{"formula": "NaSrAs (sodium strontium arsenide)", "sg": "#189", "xc": "r2SCAN", "minimum anti-site pair energy [eV]": 0.85}
{"formula": "Ge1 Te3 Zr1", "sg": "#62", "xc": "r2SCAN", "minimum anti-site pair energy [eV]": 1.54}
{"formula": "Pd5 Sb1 Si1", "sg": "#123", "xc": "r2SCAN", "minimum anti-site pair energy [eV]": 1.44}
{"formula": "LaMn₂Ge₂ (lanthanum manganese germanide)", "sg": "#139", "case": "elements: metals", "xc": "r2SCAN", "minimum anti-site pair energy [eV]": 2.48}